Computed values

Compound  System  Theory  Remark  Result
amorphous In-Ga oxide (In:Ga = 2:1)  O atom (of a hydroxyl; neighbours In at 2.17 Å (which has 6 O), In at 2.19 Å (6 O), In at 2.24 Å (6 O); H at 1.013 Å; 1.01 Å from the defect) at interstitial H (charge +1; as a hydroxyl; nearest metals In at 2.4 Å, In at 2.6 Å, In at 2.7 Å, In at 2.7 Å and Ga at 2.9 Å)  LAK on r2SCAN geometries  such values missed their lab check; a learned potential made the glass; the sign means little, as η is near 1  ¹⁷O quadrupole coupling C_Q (eQV_zz/h) -3.84 MHz; ηQ 0.69
α-cristobalite SiO2(101) with 4.9 single silanols per nm²  surface O atom (bonded to Si, and to Zr of the adsorbate; 0.4 Å below the adsorbate-free surface's top heavy atom) beside the adsorbed product of the step Zr-O-H* + HfCl4 → Zr-O-HfCl3* + HCl (earlier: ZrCl4 binds at O-H and loses Cl as HCl, then H2O replaces the grafted group's Cl with OH, releasing HCl (three times)), coverage 0.61 per nm²  r2SCAN+rVV10  the product may have lower forms  oxygen–silicon bond length 1.62 Å; O–Zr(ads) bond length 1.94 Å